DFT results

tetragonal AuPt$_9$Sc$_2$ (space group P4/mmm); r2SCAN meta-GGA; absorption of a small sphere in water (400 to 700 nm): 12 μm²/μm³; absorption of a small sphere in water (700 to 1350 nm): 4.8 μm²/μm³
tetragonal Al$_5$Ti$_2$Hf (space group I4/mmm); r2SCAN meta-GGA; absorption of a small sphere in water (400 to 700 nm): 13 μm²/μm³; absorption of a small sphere in water (700 to 1350 nm): 4.1 μm²/μm³